[r2SCAN] LaMg4Si2 in P42/mnm, no. 136: nearest-neighbour Mg–Si distance = 2.74 Å, nearest-neighbour La–Si distance = 3.25 Å
[r2SCAN+rVV10] RbKPb2As2 in P3m1, no. 156: valence-band separation Ev1 − Ev2 = 0.55 eV
[r2SCAN] Zr6CrBi2 in P-62m: Zr 4d orbital occupancy per atom = 3.1, centroid of the occupied Zr 4d PDOS (EF = 0) = -1.56 eV, Cr 3d orbital occupancy per atom = 5.0, centroid of the occupied Cr 3d PDOS (EF = 0) = -1.96 eV, Bi 6s orbital occupancy per atom = 1.6, centroid of the occupied Bi 6s PDOS (EF = 0) = -11.76 eV
[r2SCAN + SOC] NH4BAsO4F in Cc, no. 9: spin-splitting energy ΔE (VB) = 0.00 meV, spin-splitting energy ΔE (CB) = 0.00 meV
[r2SCAN+U] Ni3Ti(PO4)4 in Pm, no. 6: elastic constant C11 = 139 GPa, elastic constant C12 = 11.9 GPa, elastic constant C13 = 40.8 GPa, elastic constant C22 = 166 GPa, elastic constant C23 = 11.8 GPa, elastic constant C33 = 152 GPa
[r2SCAN shifted to the HSE06 gap] Na3LiSe2 in P-4m2: long-wavelength refractive index = 1.93, optical dielectric constant = 3.73, n(589 nm) = 2.02, long-wavelength refractive-index anisotropy = 0.000, refractive-index anisotropy at 589 nm = 0.000, νd = 13
[r2SCAN] WRu2Zn in Fm-3m, no. 225: nearest-neighbour Ru–Zn distance = 2.63 Å, nearest-neighbour W–Ru distance = 2.63 Å
[r2SCAN] NaSc3(H2PO3)6(HPO3)2 in P-1, no. 2: shear modulus = 18.2 GPa, Young's modulus E = 45.5 GPa, Poisson ratio = 0.25, crystal density = 2.32 g/cm^3, bulk modulus B = 24.6 GPa, universal anisotropy index A^U = 3.6
[r2SCAN] YZrIn2 in P4/mmm: density of states at the Fermi level = 0.65 per eV per atom
[r2SCAN] Cu4Au2Zn in I4/mmm, no. 139: avg. Bader vol. (Cu) = 12.6 Å^3, avg. Bader vol. (Au) = 20.4 Å^3, avg. Bader vol. (Zn) = 11.0 Å^3
[HSE06] Hf3Cu4Sn4 in I-42m, no. 121: calculated band gap in the presence of spin-orbit coupling = 0.00 eV
[r2SCAN+U] Cs2PbV3F12 in C2/m, no. 12: convex hull distance ΔE_hull = 5 meV per atom, crystal density = 4.68 g/cm^3, energy of formation including the spin-orbit interaction = -3.071 eV per atom